First-principles data

one Mn atom filling a monovacancy 0.3 Å beneath the Ru(101̄1) surface by r²SCAN+rVV10 on rescaled rev-vdW-DF2 geometries (remark: the same calculation in rev-vdW-DF2 missed its lab check on pure metals) -> substitutional defect formation energy E_f (μ_Mn from the isolated atom, μ_Ru from the elemental solid) -3.92 eV, segregation energy relative to the equivalent site 4.4 Å below the surface (negative if this site is favored) -0.50 eV
Ta in place of one Ti atom 1.3 Å below the Si-terminated C49-TiSi2(021) surface, axes a < c < b by RPBE on rescaled rev-vdW-DF2 geometries (remark: the same calculation in rev-vdW-DF2 missed its lab check on pure metals; the real surface would probably be partly covered by its own adatoms) -> substitutional energy of Ta at the Ti site (μ_Ta and μ_Ti from the pure solids) 0.44 eV, segregation energy relative to the equivalent site 4.5 Å below the surface (negative if this site is favored) -0.09 eV
Ru in place of one Ti atom 5.1 Å below the Si/Ti-terminated TiSi(210) surface, axes b < c < a by BEEF-vdW on rescaled rev-vdW-DF2 geometries (remark: the same calculation in rev-vdW-DF2 missed its lab check on pure metals) -> substitutional energy of Ru at the Ti site (μ_Ru and μ_Ti from the pure solids) 1.24 eV